Simulation summary

We ran r²SCAN+SOC on AuY$_{3}$Zn$_{2}$(10$\bar{1}$0) surface [P$\bar{3}$m1, No. 164] (13.0 Å thick) and found that its work function is 3.45 eV.
We ran SevenNet-0 (machine-learned potential) on Ac2Cd2AsPO2 [Imma] and found that its E$_{f}$ is -1.82 eV/atom.
We ran TM on AsBaPd(11$\bar{2}$0) surface [P$\bar{6}$m2, No. 187] (8.6 Å thick) and found that its calculated VBM–CBM gap is 0.00 eV.
We ran r2SCAN meta-GGA on SeV [Pnma, No. 62] and found that its electronic DOS in a window of about ±0.4 eV centered on the Fermi energy is 0.770 states/eV per atom.
We ran DFT-LDA on AlNi$_{2}$V(110) surface [P4/mmm, No. 123] (9.3 Å thick) and found that its electronic DOS in a window of about ±0.2 eV centered on the Fermi energy is 0.839 states/eV per atom.
When Ba2GaSnAs [P21/m] is calculated with GGA-PBEsol, the atomic volume is 34.4 Å^3/atom.
We ran HSE12 on a slab model of the (111) surface of BNi$_{6}$Y$_{2}$ (film thickness ~9 Å, plane indexed on the ordered lattice, La replacing the outermost Y atoms) and found that its calculated VBM–CBM gap is 0.00 eV.
We ran GGA-PBEsol on orthorhombic-I HfO$_{2}$(010) surface [Pbca, No. 61] (10.0 Å thick) and found that its E$_{surf}$ is 1.92 J m⁻².
We ran HSE06 hybrid DFT on a Pd atom occupying a Cu lattice site (site 3 of 3) in CoCu$_{3}$Y$_{4}$ [Pmm2, No. 25] (1 out of 12) (remark: doubtful: it includes the strain energy of another functional's geometry) and found that its substitutional energy is -1.68 eV.
We ran HSE06 hybrid DFT on a slab model of the (111) surface of MoW (thickness of about 7 Å, with substitution of the outermost W by Ta) and found that its work function is 3.66 eV.
When S substituting for F (3-fold site) in KCd2F5 [Immm] (1 in 20) is calculated with r2SCAN meta-GGA, the cell parameter a is 3.538 Å, the cell length b is 5.704 Å, the cell parameter along the c axis is 11.98 Å, the average distance from the dopant site to its 3 nearest neighbors is 2.572 Å and the change in cell volume per atom is 3.594 %.
We ran PET-MAD-S 1.6 (machine-learned potential) on Hf$_{2}$MoO$_{10}$W [Pm, No. 6] and found that its atomic volume is 12.9 Å^3/atom.
We ran r2SCAN meta-GGA on Ir$_{3}$Ru(11$\bar{2}$0) surface [R$\bar{3}$m, No. 166] (5.4 Å thick) and found that its work function is 4.93 eV.
We ran GGA-PBEsol on a neutral Ir vacancy (site 2 of 2) in Sc3IrO6 [R-3] (40-atom cell) (remark: doubtful: two programs disagree under PBEsol) and found that its calculated maximum bandgap in the neighbourhood of the Fermi energy is 2.309 eV.
We ran r²SCAN+rVV10 on a Si atom occupying a C lattice site in hexagonal CW (x_Si = 25%) and found that its electronic DOS in a window of about ±0.4 eV centered on the Fermi energy is 0.233 states/eV per atom.
We ran HSE06 hybrid DFT on C$_{6}$TaV$_{5}$(010) surface [C2/m, No. 12] (8.9 Å thick) (remark: doubtful: it includes the strain energy of another functional's geometry) and found that its E$_{surf}$ is 3.10 J m⁻².
When Fe$_{5}$ScTa$_{4}$(101) surface [P4/mmm, No. 123] (8.9 Å thick) is calculated with GGA-PBEsol, the work function is 4.22 eV.
We ran GAM on Cs$_{8}$Cu$_{2}$K$_{2}$O$_{4}$STe [I4/mmm, No. 139] (remark: doubtful) and found that its directional harmonic mean hole mass ⟨1/m$_{h}$*⟩⁻¹ is 2.320 m0.
We ran mBEEF on Y3Cu3Al2In [Amm2] (remark: doubtful: it includes the strain energy of another functional's geometry) and found that its YCuIn–YCuAl mixing energy (P$\bar{6}$2m endmembers as reference) is 1.355 meV atom⁻¹.
We ran GGA-PBEsol on Co$_{4}$Ti$_{3}$V(110) surface [P4/mmm, No. 123] (10.4 Å thick) and found that its E$_{surf}$ is 2.08 J m⁻².
When RuV$_{4}$W [Cmmm, No. 65] is calculated with r2SCAN meta-GGA, the electronic DOS in a window of about ±0.2 eV centered on the Fermi energy is 0.483 states/eV per atom.
We ran r2SCAN meta-GGA on Ba$_{2}$O(100) surface [P4/nmm, No. 129] (12.6 Å thick) and found that its E$_{surf}$ is 0.30 J m⁻².
When a P atom occupying a N lattice site (next to 6 Ta) in MoN$_{2}$Ta$_{3}$ [P3m1, No. 156] (1 out of 8) is calculated with r2SCAN meta-GGA (remark: doubtful: the cell may not be fully relaxed), the cell parameter a is 3.127 Å, the cell parameter along the c axis is 9.625 Å and the change in cell volume per atom is 3.789 %.
When a neutral B vacancy (next to 2 As and 2 P) in B4P2AsSb [Pmm2] (32-atom cell) is calculated with HSE06 hybrid DFT, the calculated HOMO-LUMO energy gap ΔE$_{HL}$ is 0.000 eV.